First-principles data

According to HSE06 hybrid DFT, N at the O position complexed with Al at the Hf position in ferroelectric orthorhombic hafnium dioxide (charge -1, spin 1/2, on the O site with 3 Hf at a mean 2.10 Å, about C1 symmetry, nucleus: Al with 5 O at 1.92 to 2.09 Å and 1 N at 1.97 Å, part of the defect, 1.97 Å from the atom with the most spin) (remark: the electron may be partly the host's own; the isotropic part lacks core polarization) has a ²⁷Al isotropic hyperfine coupling constant of -37.1 MHz and a b(²⁷Al) = (A∥ − A_iso)/2 of 0.86 MHz.

According to r2SCAN+rVV10, the reaction O-H* + SiCl4 → O-SiCl3* + HCl (first ligand exchange) on hydroxylated wurtzite ZnO(0001), with 5.6 bridging OH per nm² (1.08 nm² cell) (remark: the polar slab has an unscreened field; the saddle covers only part of the step) has a ΔZPE (adsorbed reactants → transition state) of -0.01 eV and a zero-point energy of the transition state relative to that of the isolated reactants of 0.05 eV.

At the r2SCAN meta-GGA level, Rh at the Ti position in TiC (titanium(IV) carbide) (space group Fm-3m) (remark: not checked against measurements) shows a heat of solution of rhodium (references: bulk Rh and bulk Ti) of 3.86 eV.

At the RPBE on r2SCAN geometries level, Co migration by the vacancy mechanism in OsAl (space group Pm-3m) (on Os's site, paired with a vacancy of Os) (remark: not checked against measurements) shows a solute–vacancy binding energy (positive = attractive) of 0.06 eV.

According to RPBE//rev-vdW-DF2, the loss of one O atom from adsorbed HCHO to the Ru(0001) surface, leaving CH2* and O*, at a CH2CHCHCH2 precoverage of 2.0 per nm² (1.02 nm² cell) has a barrier height from the adsorbed reactant to the transition state of 0.93 eV, a reverse activation barrier from the separately adsorbed products of 1.76 eV and a transition-state destabilisation relative to the clean surface, both energies referenced to the gas (positive = less stable) of 0.11 eV.

At the r2SCAN meta-GGA level, the recoil ejection of F from the surface of HF-treated Si(110) (starting termination of one H per top Si, uptake of 1.6 HF per nm²) (kick along the outward normal to the F atom, which has 1 F-Si bond to the surface and is outermost, 1.25 nm² cell at 0 K) (remark: Bader's method divides the host's own bonds unreliably) shows an average QTAIM charge of the Si atoms directly bonded to it before the impulse of 2.10 e.

According to HSE06 hybrid DFT, Mo at the Al position in wurtzite aluminium nitride (net spin 0 μB at charge +3 and 1 μB at charge +2) has a mass-weighted lattice relaxation ΔQ between the +3 and +2 charge states of 1.14 amu^½ Å and a maximum atomic displacement between charge states +3 and +2 of 0.08 Å.

At the DFT (PBEsol) level, polar o-Hf0.25Zr0.75O2 with 3.12% of the cations replaced by Ba and 1.56% of the O sites left vacant as compensation (stress-free, one quasi-random Zr24Hf7BaO63 cell, uniform polarization reversal with oxygen crossing the cation planes, through Pbcm) (remark: not checked against measurements) shows a ferroelectric switching barrier of 135.7 meV per formula unit, a relative energy of the reversed state (initial state = 0, dopants not redistributed) of 0.2 meV per formula unit and a spontaneous polarisation along c, taken as half the switched charge of 63.7 μC/cm2.

According to r2SCAN meta-GGA, F on N's site next to Mn on Ga's site in wurtzite GaN (space group P63mc) (net spin 4 μB at charge 0 and 5 μB at charge -1) (remark: one charge is never the lowest (negative U); may be a broken-symmetry spin state; it has rearranged away from the named sites; such barriers missed their lab check, and real ones can be far lower) has a classical barrier for electron capture at charge state 0 (configuration-coordinate diagram) of 0.27 eV.

At the HSE06-D3(BJ)//r2SCAN+rVV10 level, the reaction O-H* + AlMe2Cl → O-AlMe2* + HCl (first ligand exchange) on hydroxylated α-cristobalite SiO2(101) (single silanols, 4.9 OH/nm²) (1.63 nm² cell) (remark: not checked against measurements) shows a reactant adsorption energy (negative if bound) of -1.47 eV, a reaction energy from separated reactants to separated products of -0.74 eV, an energy of reaction with all products still adsorbed, relative to the isolated reactants of -1.19 eV and a gaseous product desorption energy of 0.45 eV.

According to DFT (PBEsol), interstitial B at the (114)[1-10] symmetric tilt grain boundary in C11b MoSi2 (one solute atom per 0.81 nm²) (remark: not checked against measurements) has an energy of the solute at its most stable segregation site minus that at an interstitial site in bulk MoSi2 of -1.47 eV.

At the DD-PBE0 on HSE06 geometries level, Ag at the Si position in zincblende SiGe (an ordered alloy, charge +1, spin 1, about Cs symmetry, nucleus: Si with 4 Ge at 2.37 to 2.40 Å, 4.72 Å from the atom with the most spin, mean of 2 alike) shows a spin density integrated over the atom's Voronoi cell of 0.037 electrons.

According to ωB97M-V/SMD//B3LYP-D4, the aqueous cleavage of the Ge-Ge bond of GeH2(GeH3)-GeH3 (a cluster model of germanium) by OH⁻ (no further explicit waters, etchant at 1 mol/L, associative path) (remark: this method missed its lab check; with so few waters the barrier may be far off; ωB97M-V's barriers for Ge and SiGe are far above those from measured etch rates) has an in vacuo electronic energy contribution to the free energy of activation at 25 °C of -125.4 kJ mol⁻¹, a solvation contribution to the Gibbs free energy of activation (implicit solvent, 25 °C) of 179.2 kJ mol⁻¹, a zero-point vibrational energy (ZPVE) contribution to the Gibbs energy of activation at 25 °C of -8.4 kJ mol⁻¹, a thermal enthalpy contribution to the Gibbs free energy of activation at 25 °C of -1.2 kJ mol⁻¹ and a −TΔS‡ at 25 °C of 28.2 kJ mol⁻¹.

At the LAK with a full core hole on r2SCAN geometries level, an O atom (neighbours Ga at 1.81 Å (which has 4 O), Ga at 1.85 Å (4 O), Zn at 1.98 Å (4 O)) in a-In–Ga–Zn–O with cation ratio In:Ga:Zn = 1:2:1 (defect-free, quenched sample 5, rearranged to a lower form, 1 eV broadening, energy scale calibrated to ZnO's measured peak) (remark: not checked against measurements; a learned potential made the glass) shows an oxygen K-edge photoabsorption cross section at peak 1 of 3 of 1.09 Mb, a cross section at the 2nd of 3 maxima in the O K-edge NEXAFS of 0.86 Mb and a σ_abs at the 3rd of 3 O K-edge peaks of 0.46 Mb.

According to HSE06 on r2SCAN geometries, a Ga atom (bonded to 4 O at 1.86 to 1.89 Å) in amorphous In-Ga oxide (In:Ga = 1:5) (defect-free, quenched sample 3) (remark: such values missed their lab check; a learned potential made the glass) has a quadrupole interaction constant C_Q of the ⁷¹Ga nucleus of 21.8 MHz.

According to HSE06 ΔSCF on r2SCAN geometries, an O atom (neighbours Ga at 1.88 Å (which has 4 O), Zn at 1.95 Å (3 O), In at 2.16 Å (5 O); 2.08 Å from the defect) at an O vacancy holding one H (charge -1; as H on metal; the missing O was bonded to 1 In, 1 Ga and 1 Zn; nearest metals Ga at 1.7 Å, In at 2.0 Å, Zn at 2.2 Å, Ga at 3.2 Å and Ga at 3.7 Å) in amorphous In-Ga-Zn oxide (In:Ga:Zn = 1:4:1) (remark: not checked against measurements; a learned potential made the glass; metals trap two of the electrons, and in HSE06 such forms are almost never as stable as charge +1; without the cell's charged background, about 0.2 eV higher per unit of positive charge) has a ΔEB(O 1s) with respect to the pristine-film O average of -0.74 eV.

According to r2SCAN+rVV10, the reaction AlCl3(g) → AlCl2* + Cl* (dissociative adsorption; AlCl2 goes to the Ge rest atom and Cl to the Ge adatom) at an adatom and the nearest rest atom (bare Ge and bare Ge) on clean Ge(111) 2×2 surface with Ge adatoms (1.66 nm² cell) (remark: not checked against measurements) has an adsorption energy before reaction (negative if bound) of -1.63 eV and an E(product) − E(separated reactants) of -0.76 eV.

At the HSE06 on r2SCAN geometries level, an O atom (bonded to 1 Ga and 3 Zn; 2.87 Å from the defect) at an O vacancy holding one H (charge +1; as H on metal; the missing O was bonded to 1 Ga and 2 Zn; nearest metals Ga at 1.7 Å, Zn at 2.0 Å, Zn at 2.1 Å, Ga at 3.0 Å and Zn at 3.4 Å) in a-GaZnO (Ga:Zn = 1:2) (remark: such values missed their lab check; a learned potential made the glass) shows a ¹⁷O quadrupole coupling C_Q (eQV_zz/h) of -2.71 MHz.

According to ωB97M-V/SMD//B3LYP-D4 with 12 explicit outer waters, the formation of [La(C2H4NO2)2(H2O)5]⁺ from [La(C2H4NO2)(H2O)8]²⁺ and C2H4NO2⁻ with release of 3 H2O in aqueous solution (ligand, in any protonation state: glycinate) (remark: this method missed its lab check; the method's mean absolute error on like measurements is 2.5 log units) has a log₁₀ K_bind (25 °C) of 2.5 and a ΔrG⦵(25 °C) of -14.1 kJ mol⁻¹.

At the r2SCAN+rVV10//rev-vdW-DF2 level, Al(CH3)2F* on Al-terminated Ni2Al3(10-11) (remark: the same calculation in rev-vdW-DF2 missed its lab check on binding energies) shows a ΔG of adsorption at 200 °C and a pressure of 10 Pa, harmonic adsorbate model of -0.57 eV, a ΔG of adsorption at 300 °C and a pressure of 10 Pa, harmonic adsorbate model of -0.31 eV and a ΔG of adsorption at 400 °C and a pressure of 10 Pa, harmonic adsorbate model of -0.06 eV.

According to r2SCAN meta-GGA, Co at the Σ3 (112)[1-10] symmetric tilt grain boundary in fcc Ir (one solute atom per 0.72 nm²) (remark: not checked against measurements) has a ΔE_seg,FS from substitutional bulk Ir, minimum-energy site on either fracture surface, negative if bound of -0.37 eV.

According to HSE06 hybrid DFT, an O vacancy complexed with Y at the Al position in alpha-aluminium oxide (space group R-3c) (charge -1, spin 1/2, about C1 symmetry, nucleus: Al with 5 O at 1.82 to 2.05 Å, 2.7 Å from the atom with the most spin) (remark: the isotropic part lacks core polarization) has a principal ²⁷Al hyperfine coupling of smallest magnitude of 444 MHz, a principal ²⁷Al hyperfine coupling of second-largest magnitude of 444 MHz and a largest-magnitude principal component of A(²⁷Al) of 513 MHz.

At the r2SCAN+rVV10//rev-vdW-DF2 level, CHOH on I-precovered Mo(110) (5.3 I/nm²) (1.12 nm² cell) (remark: the same calculation in rev-vdW-DF2 missed its lab check on clean surfaces) shows a reaction energy to form it from the gases CH4, H2O and H2 of 1.71 eV.

At the LAK on r2SCAN geometries level, heavily scandium-doped GaAs (F-43m, 1.4×10²¹ dopant atoms/cm³ on 6.25% of the gallium sites) (periodic array of neutral dopants, at the undoped r2SCAN lattice, no spin-orbit coupling) (remark: not checked against measurements) shows a center of gravity of the scandium d level in the conduction band referenced to the valence band maximum of 2.66 eV, an energy above the valence band edge of the bottom of the conduction-band Sc d level of 1.80 eV, a top of the Sc-derived d level resonant in the conduction band, referenced to Ev of 4.33 eV, an electron filling of the scandium d level resonant with the conduction band of 0.0 % and a Sc weight (Sc d level in CB) of 49 %.

At the r2SCAN+rVV10 level, the polar Pca2₁ phase of HfO2 with 6.25 cat.% Y and H on 3.12% of anion sites (stress-free, one quasi-random Hf30Y2O62H2 cell, uniform polarization reversal with oxygen crossing the cation planes, through Pbcm) shows a volume per cation at the transition state of 32.62 Å³ and a calculated VBM–CBM gap (at the transition state) of 4.93 eV.

At the rev-vdW-DF2 level, the reaction CH3CHCHC* → CH3CCHC* + H* on Al/Ru-terminated RuAl(110) (remark: this method missed its lab check) shows a barrier height from the adsorbed reactant to the transition state of 0.66 eV.

According to optB88-vdW//rev-vdW-DF2, SiH2Cl2* → SiH2Cl* + Cl* on F-precovered, Si-terminated Mo3Si(110) (14.8 F/nm²) (1.35 nm² cell) (remark: the same calculation in rev-vdW-DF2 missed its lab check on clean surfaces' barriers; the surface itself rearranges; the layer rearranges into a lower form than its reference; it may split as it lands; the layer has a lower arrangement that the search missed; counts from the reactant's rearranged layer; the top may be too high, as its layer is in a higher form than the reactant's; may include a further rebuilding of the surface) has a barrier height from the adsorbed reactant to the transition state of 2.48 eV.

According to HSE06 on r2SCAN+rVV10 geometries, a two-layer slab of CdI2-type ZnBr2 stacked parallel as AbC BcA (sites lettered from the bottom, anions in capitals) (remark: not checked against measurements) has a calculated VBM–CBM gap of 4.61 eV.

At the r2SCAN+rVV10 level, a slab of Pca2_1 Hf0.5Zr0.5O2(001) in contact on both sides with the Si face of short-circuited CoSi2(001) electrodes (8 cation planes thick, ordered alloy, fluorite-type CoSi2 strained to fit the film, abrupt single-domain model, polarization counted from cubic fluorite, with 1/2 F added for each outermost cation at its top interface, polarized away from the top interface, planes counted from the interface that the polarization points away from) (remark: not checked against measurements; the electrode is strained by up to 5.1%; an electrode reconstructed) shows a Bader charge averaged over the cations in cation plane 7 of 2.66 e and a Bader charge averaged over the cations in cation plane 8 of 2.31 e.

At the RPBE at r2SCAN's lattice level, F at the O position complexed with Be at the Ga position in monoclinic gallia (charge 0, at a 4-fold site of Ga and a 3-fold site of O, Cs symmetry, local vibrational mode: the 2nd highest of 2) (remark: its lab check passed, but had no case like this; may lie within the host's longitudinal optical band) shows a harmonic frequency ω of 818 cm^-1.

At the rev-vdW-DF2 level, SiH3 on Si-terminated MnP-type RhSi(011) (cell axes b < a < c) pre-covered with 20.2 Rh/nm² (1.58 nm² cell) (remark: this method missed its lab check on clean surfaces) shows a ΔEf [SiH4(g)/H2(g) reference] of -2.59 eV.

According to RPBE//rev-vdW-DF2, the reaction OH* → H* + O* on Al/Cu-terminated η2-CuAl(001) (axes b < c < a) (remark: not checked against measurements) has an energy of reaction with all species adsorbed separately of 0.01 eV.